First-principles data

We ran r2SCAN+rVV10 on the reaction O-H* + SnEt4 → O-SnEt3* + C2H6 (first ligand exchange) on (101) surface of α-cristobalite SiO₂ with 4.9 Q³ silanols per nm² (cell area 1.63 nm²) (remark: this method missed its lab check on barriers) and found that its E(TS) − E(adsorbed reactants) is 0.98 eV, its transition-state energy relative to the separated reactants is 0.27 eV, its reverse activation energy relative to the adsorbed products is 2.04 eV and its effective barrier with desorption included (largest climb from any state to a later one along the reaction path) is 0.98 eV.